r2SCAN+rVV10 predicts that the band of the symmetric N-H stretch of hydrogen-bonded NH2 bonded to Si (one mode per cell) at the reacting site after the step N-H* + Hf(NMe2)4 → N-Hf(NMe2)3* + HNMe2 on a-Si<sub>3</sub>N<sub>4</sub> surface (4.3 NH<sub>2</sub> nm⁻², 4.3 NH nm⁻²) (1.2 nm² cell) (remark: one small patch, and a learned potential made the glass; the product may have lower forms) has an average length of the stretching bonds of 1.009 Å, an axial component of the bond's Cartesian interatomic force constant of 42.5 eV/Å² and a hydrogen-bonded H···N separation of 2.17 Å.